r2SCAN meta-GGA gives HfCuSiAs (space group P4/nmm) a mean atomic volume of 15.9 A^3/atom.